First-principles data

Task: estimate the TASK on r²SCAN geometries result for wurtzite CdS (P6₃mc) in which 2.78% of the Cd sites hold In, a dopant density of 5.5×10²⁰ cm⁻³ (periodically repeated neutral impurity, at the pure host's r2SCAN+rVV10 lattice constants, SOC not included) (remark: the same calculation in HSE06 missed its lab check).
Answer: calculated change in the band gap (undoped host with as many electrons in jellium) -0.049 eV, rise of the absorption edge (undoped host with as many electrons in jellium) 0.926 eV, optical effective mass (undoped host with as many electrons in jellium) 0.394 m_e and unscreened plasma energy (undoped host with as many electrons in jellium) 1.39 eV

Q: What does r²SCAN give for Te-substituted BAs (F-43m, As-site dopant fraction 3.12%, dopant concentration 1.1×10²¹ cm⁻³) (without spin-orbit coupling, periodic arrangement of neutral dopant atoms, undoped bulk r2SCAN cell dimensions) (remark: the same calculation in HSE06 missed its lab check)?
A: The calculated change in the band gap (undoped host with as many electrons in jellium) is -0.010 eV, the optical effective mass (undoped host with as many electrons in jellium) is 0.372 m_e and the unscreened plasma energy (undoped host with as many electrons in jellium) is 2.06 eV.

Task: estimate the HSE06 on r²SCAN geometries result for zinc-doped InAlP$_2$ (P-4m2) with [Zn_In] = 1.4×10²¹ cm⁻³ (12.5% of that sublattice) (neutral dopants arranged periodically in an ordered alloy, fixed undoped r2SCAN cell, without spin-orbit interaction) (remark: this method missed its lab check).
Answer: calculated change in the band gap (undoped host with as many holes in jellium) 0.011 eV, optical effective mass (undoped host with as many holes in jellium) 0.664 m_e and unscreened plasma energy (undoped host with as many holes in jellium) 1.68 eV

Q: What does r²SCAN give for As-doped CdTe (F-43m, 9.0×10²⁰ cm⁻³, 6.25% of Te sites substituted) (periodically repeated neutral impurity, at the pure host's r2SCAN+rVV10 lattice constants, SOC not included) (remark: the same calculation in HSE06 missed its lab check)?
A: The calculated change in the band gap (undoped host with as many holes in jellium) is 0.028 eV, the rise of the absorption edge (undoped host with as many holes in jellium) is 0.413 eV, the optical effective mass (undoped host with as many holes in jellium) is 0.644 m_e and the unscreened plasma energy (undoped host with as many holes in jellium) is 1.39 eV.

Q: What does r²SCAN give for cubic ZnS (F-43m) doped with Br on 3.12% of the S sites (8.0×10²⁰ cm⁻³) (without spin-orbit coupling, periodic arrangement of neutral dopant atoms, undoped bulk r2SCAN cell dimensions) (remark: the same calculation in HSE06 missed its lab check)?
A: The calculated change in the band gap (undoped host with as many electrons in jellium) is -0.018 eV.

Task: estimate the TASK on r²SCAN geometries result for N-doped ZnSe (F-43m, 6.9×10²⁰ cm⁻³, 3.12% of Se sites substituted) (without spin-orbit coupling, periodic arrangement of neutral dopant atoms, undoped bulk r2SCAN cell dimensions) (remark: the same calculation in HSE06 missed its lab check).
Answer: calculated change in the band gap (undoped host with as many holes in jellium) 0.019 eV, rise of the absorption edge (undoped host with as many holes in jellium) 0.291 eV, optical effective mass (undoped host with as many holes in jellium) 0.697 m_e and unscreened plasma energy (undoped host with as many holes in jellium) 1.17 eV

Q: What does r²SCAN give for InSb (F-43m) with Sn on 3.12% of the In sites (4.5×10²⁰ cm⁻³) (periodic array of neutral dopants, at the undoped r2SCAN+rVV10 lattice, no spin-orbit coupling) (remark: the same calculation in HSE06 missed its lab check)?
A: The calculated change in the band gap (undoped host with as many electrons in jellium) is -0.002 eV.

Task: estimate the LAK on r²SCAN geometries result for yttrium-doped c-SrTiO$_3$ (Pm-3m) (Y on 12.5% of Sr sites, 2.1×10²¹ Y atoms per cm³) (without spin-orbit coupling, periodic arrangement of neutral dopant atoms, undoped bulk r2SCAN cell dimensions) (remark: the same calculation in HSE06 missed its lab check; forms that distort the whole host were lower).
Answer: calculated change in the band gap (undoped host with as many electrons in jellium) 0.181 eV, optical effective mass (undoped host with as many electrons in jellium) 0.824 m_e and unscreened plasma energy (undoped host with as many electrons in jellium) 1.87 eV

Q: What does LAK on r²SCAN+rVV10 geometries give for Sb-doped 2H-WSe$_2$ (P63/mmc, 6.25% of Se sites substituted, 2.0×10²¹ cm⁻³) (bulk layered compound, periodic impurities in the neutral charge state, lattice vectors from r2SCAN+rVV10 before doping, SOC off) (remark: the same calculation in HSE06 missed its lab check)?
A: The calculated change in the band gap (undoped host with as many holes in jellium) is 0.001 eV.

Q: What does LAK on r²SCAN geometries give for Cd-substituted GaSb (F-43m, Ga-site dopant fraction 6.25%, dopant concentration 1.1×10²¹ cm⁻³) (periodically repeated neutral impurity, at the pure host's r2SCAN+rVV10 lattice constants, SOC not included) (remark: the same calculation in HSE06 missed its lab check)?
A: The calculated change in the band gap (undoped host with as many holes in jellium) is -0.010 eV, the rise of the absorption edge (undoped host with as many holes in jellium) is 0.694 eV, the optical effective mass (undoped host with as many holes in jellium) is 0.356 m_e and the unscreened plasma energy (undoped host with as many holes in jellium) is 2.06 eV.

Task: estimate the TASK on r²SCAN+rVV10 geometries result for 2H-WSe2 (P63/mmc) with P on 2.08% of the Se sites (6.7×10²⁰ cm⁻³) (bulk layered crystal, periodic array of neutral dopants, at the undoped r2SCAN+rVV10 lattice, no spin-orbit coupling) (remark: the same calculation in HSE06 missed its lab check).
Answer: calculated change in the band gap (undoped host with as many holes in jellium) 0.004 eV

Q: What does LAK on r²SCAN geometries give for crystalline Si$_3$Ge (P-4m2) with 3.8×10²⁰ cm⁻³ of In impurities at 3.12% Ge-site occupancy (neutral dopants arranged periodically in an ordered alloy, fixed undoped r2SCAN cell, without spin-orbit interaction) (remark: the same calculation in HSE06 missed its lab check)?
A: The calculated change in the band gap (undoped host with as many holes in jellium) is 0.007 eV, the optical effective mass (undoped host with as many holes in jellium) is 0.340 m_e and the unscreened plasma energy (undoped host with as many holes in jellium) is 1.24 eV.

Task: estimate the HSE06 on r²SCAN geometries result for Mo_Zn-doped Zn$_2$SnO$_4$ (P$_{4122}$) at 12.5% site fraction, 3.1×10²¹ Mo/cm³ (r2SCAN cell dimensions of the dopant-free crystal, periodic neutral dopants on 6-coordinate sites with O ligands, spin-orbit effects excluded) (remark: this method missed its lab check).
Answer: calculated change in the band gap (undoped host with as many electrons in jellium) -0.291 eV, rise of the absorption edge (undoped host with as many electrons in jellium) 1.766 eV, optical effective mass (undoped host with as many electrons in jellium) 0.539 m_e and unscreened plasma energy (undoped host with as many electrons in jellium) 2.81 eV

Q: What does r²SCAN give for CdTe (F-43m) with Sb on 3.12% of the Te sites (4.5×10²⁰ cm⁻³) (periodic array of neutral dopants, at the undoped r2SCAN+rVV10 lattice, no spin-orbit coupling) (remark: the same calculation in HSE06 missed its lab check)?
A: The calculated change in the band gap (undoped host with as many holes in jellium) is 0.014 eV, the rise of the absorption edge (undoped host with as many holes in jellium) is 0.261 eV, the optical effective mass (undoped host with as many holes in jellium) is 0.617 m_e and the unscreened plasma energy (undoped host with as many holes in jellium) is 1.00 eV.

Task: estimate the r²SCAN on r²SCAN+rVV10 geometries result for R3m γ-InSe with 6.25% Cd_In (Cd concentration 1.1×10²¹ cm⁻³) (bulk layered, fixed cell of the undoped crystal (r2SCAN+rVV10), periodic neutral dopants, lower-half site (along z) with 3 Se and 1 In nearest neighbors, 3m site, SOC excluded) (remark: the same calculation in HSE06 missed its lab check; another form is close in energy, and other methods may prefer it).
Answer: calculated change in the band gap (undoped host with as many holes in jellium) 0.034 eV, rise of the absorption edge (undoped host with as many holes in jellium) 0.919 eV, optical effective mass (undoped host with as many holes in jellium) 0.675 m_e and unscreened plasma energy (undoped host with as many holes in jellium) 1.47 eV

Task: estimate the r²SCAN result for In-site-doped In$_2$O$_3$ (Ia-3) with [Ta]/([Ta] + [In]) = 1.56% (4.8×10²⁰ cm⁻³) (neutral dopants periodically arranged on sites of symmetry 2 with 6-fold oxygen coordination, undoped lattice constants from r2SCAN, SOC omitted) (remark: the same calculation in HSE06 missed its lab check; another form is close in energy, and other methods may prefer it).
Answer: calculated change in the band gap (undoped host with as many electrons in jellium) -0.020 eV, rise of the absorption edge (undoped host with as many electrons in jellium) 1.206 eV, optical effective mass (undoped host with as many electrons in jellium) 0.388 m_e and unscreened plasma energy (undoped host with as many electrons in jellium) 1.84 eV